Within DFT-r2SCAN, monoclinic Ag2HgSiS2Se2 (#5) is found to have a hole effective mass (harmonic mean over directions) of 0.963 m_e.